We ran r2SCAN on tetragonal YNi4Sn2 intermetallic [No. 140] and found that its reflectance at 450 nm is 42 %, its reflectance at 550 nm is 46 %, its reflectance at 633 nm is 49 % and its reflectance at 650 nm is 51 %.
We ran r2SCAN on hexagonal HfZnIn intermetallic [No. 194] and found that its ΔEf is -0.2 eV per atom.